* HfFeGe (space group P-62m), -1% biaxial strain in the (10-10) plane: PET-MAD-S 1.6 (machine-learned potential) ΔE vs. the undeformed cell 2.825 meV atom⁻¹, mean in-plane normal stress in the tension-positive convention -3.095 GPa